{"formula": "beta-Si3N4", "sg": "P63/m, #176", "case": "Si interstitial, charge +1, spin 1/2, about S6 symmetry, nucleus: N with 3 Si at 1.73 to 1.74 Å, 3.25 Å from the atom with the most spin, mean of 6 alike", "xc": "HSE", "isotropic ¹⁴N hyperfine coupling a [MHz]": 2.35, "axial ¹⁴N hyperfine coupling b (A∥ = a + 2b) [MHz]": 0.75, "quadrupole coupling eQVzz/h of ¹⁴N [MHz]": -2.36, "field-gradient asymmetry η": 0.04, "net spin on the atom (in its Voronoi cell) [electrons]": 0.021, "net s spin on the atom (in its PAW sphere) [electrons]": 0.001}